Calculated properties

DFT-PBEsol gives the (100) face of ScBiO3 [Pnma, orthorhombic] (5.8-Å-thick slab) a surface formation energy of 0.8 J/m². DFT-PBEsol predicts that the (110) face of L10 FeNi (8.7-Å-thick slab) has a surface formation energy of 2.7 J/m².